First-principles data

| Crystal | System | Functional | Smallest Pd-N interatomic distance to the leaving ligand in the reactant [angstrom] | Longest Pd–N distance to the leaving group in the reactant [angstrom] | Total bond order to the leaving ligand (Wiberg-Mayer analysis) | q_Bader(leaving ligand) in the reactant [e] | De to unrelaxed fragments [kJ/mol] |
|---|---|---|---|---|---|---|---|
| the gas-phase reaction Pd(iPr-fmd)2 → Pd(iPr-fmd) + iPr-fmd | iPr-fmd: N,N'-diisopropylformamidinato | PBE0-D3(BJ) | 2.044 | 2.076 | 0.85 | -0.37 | 377 |